Computed values

LAK on r2SCAN geometries predicts that an O atom (bonded to 1 In, 1 Ga and 2 Zn; 3.63 Å from the defect) at an O vacancy (charge 0; the missing O was bonded to 2 In and 1 Ga; nearest metals Ga at 1.1 Å, In at 2.0 Å, In at 3.0 Å, Zn at 3.2 Å and In at 3.6 Å) in a-InGaZnO4 model prepared by cooling at 270 K/ps (remark: such values missed their lab check; a learned potential made the glass; includes a lasting rearrangement of the glass; the sign means little, as η is near 1) has a ¹⁷O NMR quadrupolar coupling parameter C_Q of 2.69 MHz.